Computed values

Q: What does r²SCAN give for Pd₄La₃ (R-3)?
A: The bulk modulus B is 77 GPa.

Q: What does r²SCAN give for SrHfP2 (R-3m)?
A: The bulk modulus B is 83 GPa.

Q: What does r²SCAN give for MoW₂V₃ (P-3m1)?
A: The bulk modulus B is 252 GPa.

Q: What does r²SCAN give for Cu₅Ni₅Y₂ (Pmmm)?
A: The bulk modulus B is 147 GPa.